Calculated properties

We ran GGA-PBEsol on Zr$_{6}$ZnSb$_{2}$ (P$\bar{6}$2m, #189) and found that its formation energy is -0.58 eV per atom.